Computed values

| compound | case | functional | remark | (+1/0) charge-state transition level above the valence-band edge of β-Ga2O3 [eV] |
|---|---|---|---|---|
| interstitial hydrogen near the interface of amorphous Al2O3 on (-201) β-Ga2O3 | 0.2 Å into the β-Ga2O3 from interface 1, bonded to 1 O at charge +1, bonded to 3 Al at charge -1 | HISS | one site in one model; one charge is only metastable; its depth differs with its charge; the same calculation in HSE06 missed its lab check | 7.00 |